Computed values

Compound & System & Theory & Remark & E$_{th}$ (thermochemical, 0 K) [eV] \\
\hline
dissociative electron attachment to gas-phase ZrF$_{4}$(C$_{2}$H$_{4}$) yielding ZrF$_{3}$(C$_{2}$H$_{4}$)⁻ + F & - & PBE0-D3(BJ)//ωB97X-D3(BJ) & not checked against measurements & 3.95 \\
gas-phase electron-impact dissociative ionization OsF$_{5}$ + e⁻ → F⁺ + OsF$_{4}$ + 2e⁻ & - & B2GP-PLYP-D3(BJ)//ωB97X-D3(BJ) & not checked against measurements; a ground state's spin is unsure & 20.51 \\
dissociative electron capture by gaseous Ni(CO)(PF$_{3}$) to form the Ni(CO)⁻ anion and neutral PF$_{3}$ & - & B2GP-PLYP-D3(BJ)//ωB97X-D3(BJ) & not checked against measurements & 1.08 \\
gas-phase ion-pair formation e⁻ + ZrF4(NMe3) → ZrF3(NMe3)⁺ + F⁻ + e⁻ & - & r²SCAN-D4//ωB97X-D3(BJ) & not checked against measurements & 8.96 \\
gas-phase ion-pair formation e⁻ + BH(NEt2) → BH⁻ + NEt2⁺ (rearranged) + e⁻ & - & CCSD(T)//ωB97X-D3(BJ) & not checked against measurements & 9.51 \\
FeH(g) + e⁻ → Fe⁻(g) + H(g) & - & r²SCAN-D4//ωB97X-D3(BJ) & not checked against measurements & 1.84 \\
gas-phase dissociative ionization e⁻ + TiCl3(OSiMe3) → TiCl2(OSiMe3)⁺ (rearranged) + Cl + 2 e⁻ & - & r²SCAN-D4//ωB97X-D3(BJ) & not checked against measurements & 11.54 \\
gas-phase ion-pair formation e⁻ + AcOnBu → CH3CH2CH2CHOC(O)CH3⁺ + H⁻ + e⁻ & parent molecule: butyl acetate & ωB97M-V//ωB97X-D3(BJ) & not checked against measurements & 9.79 \\
gas-phase electron-impact dissociative ionization ReH$_{2}$ + e⁻ → H⁺ + ReH + 2e⁻ & - & CCSD(T)//ωB97X-D3(BJ) & not checked against measurements; a ground state's spin is unsure & 16.20 \\
the gas-phase dissociative ionization e⁻ + RhCl(PF3)2 → RhCl(PF3) + PF3⁺ + 2 e⁻ & - & r²SCAN-D4//ωB97X-D3(BJ) & not checked against measurements; a ground state's spin is unsure & 13.28 \\
dissociative electron attachment to gas-phase CoF$_{2}$(OH) yielding CoF(OH)⁻ + F & - & B2GP-PLYP-D3(BJ)//ωB97X-D3(BJ) & not checked against measurements; spin-contaminated & 1.58 \\
gas-phase electron-impact dissociative ionization CCl$_{3}$I + e⁻ → Cl⁺ + CCl$_{2}$I + 2e⁻ & - & PBE0-D3(BJ)//ωB97X-D3(BJ) & - & 15.72 \\